Formula & Symmetry & System & Method & Surface energy [J/m2] \\
\hline
Ga4N2PAs & Cm, monoclinic & (010)-oriented surface, t_film = 3.5 Å & DFT-PBEsol & 0.26 \\